First-principles data

| formula | space group | method | result |
|---|---|---|---|
| Sc₈CAs₃Te₄ | R-3m | DFT-r2SCAN | electric field gradient Vzz at C 0.10 ×10²¹ V/m²; asymmetry parameter of the electric field gradient at C 0.00; electric field gradient Vzz at As -1.21 ×10²¹ V/m²; asymmetry parameter of the electric field gradient at As 0.81; As quadrupolar coupling magnitude 9.13 MHz; frequency of the uppermost As NQR line 5.04 MHz |
| AgMgSn₂Se₄ | P2/m | DFT-r2SCAN | interband imaginary permittivity ε″ at 3 eV 13; interband imaginary permittivity ε″ at 5 eV 8.7 |
| Ta₃GaC | Cmcm | DFT-r2SCAN | elastic constant C44 123 GPa; elastic constant C55 131 GPa; elastic constant C66 171 GPa |
| CaVP₄O₁₂ | C2/c | r2SCAN+U | elastic constant C44 68.2 GPa; elastic constant C55 28.9 GPa; elastic constant C66 27.7 GPa; elastic constant C15 6.9 GPa; elastic constant C25 -10.4 GPa; elastic constant C35 -8.5 GPa |
| CrNi₂B₄ | Immm | DFT-r2SCAN | absorptive part ε2 of the interband dielectric function averaged from 800 to 2500 nm 35 |
| Ba₄In₅ | P6₃/mmc | DFT-r2SCAN | calculated band-gap energy 0.0 eV |
| Sr₂CaRh | Cmcm | r2SCAN+rVV10 | unscreened plasma energy of the conduction electrons 2.90 eV; minimum unscreened ħω_p over polarizations 2.51 eV; lowest plasmon excitation energy 5.93 eV; LSPR quality factor −ε′/ε″ (λ = 633 nm) 0.39; solar energy absorption of an opaque layer 44 %; daylight transmission at 10 nm thickness 40 % |
| Y2TiPt3Si4 | P-4m2 | DFT-r2SCAN | interband imaginary permittivity ε″ at 3 eV 11; interband imaginary permittivity ε″ at 5 eV 8.6 |
| Ca2GaGeP | P21/m | DFT-HSE06 | calculated band-gap energy 0.3 eV |
| C15H12N4O4 | P-1 | r2SCAN+rVV10 | 2p orbital population per N atom (occupied states) 3.7; nitrogen 2p band centre (filled states only, valence band top at zero) -5.42 eV |
| Ba₂FeScAsO₃ | P4/nmm | DFT-r2SCAN | V/N 18 Å3/atom |
| BaZrV2O8 | C2/m | DFT-r2SCAN | electric field gradient Vzz at Ba -13.4 ×10²¹ V/m²; asymmetry parameter of the electric field gradient at Ba 0.28; Ba quadrupolar coupling magnitude 76.6 MHz; frequency of the uppermost Ba NQR line 38.8 MHz; electric field gradient Vzz at Zr -4.87 ×10²¹ V/m²; asymmetry parameter of the electric field gradient at Zr 0.75 |